[SCAN] monoclinic beryllium mercury telluride (BeHg5Te6) (Cm, #8), (010) facet, film thickness 13.5 Å (remark: doubtful: it includes the strain energy of another functional's geometry): surface energy = 0.13 J/m2
[PBEsol] orthorhombic ordered Cd0.5Zn0.5O (Pna21, #33), (100) facet, film thickness 8.8 Å: surface energy = 0.85 J/m2